[DFT-PBEsol] alpha-Ti (space group P63/mmc), dilute Nb solute: heat of solution of Nb on Ti's site = 0.38 eV, heat of solution of Nb on Ti's site at saturation = 0.38 eV, change of volume by one atom of Nb on Ti's site = 1.3 Å³
[DFT (r2SCAN)] Ti4N5 (space group I4/m), isolated Nb impurity: heat of solution of Nb on Ti's site = -2.88 eV, heat of solution of Nb on Ti's site at saturation = 0.01 eV, change of volume by one atom of Nb on Ti's site = 2.7 Å³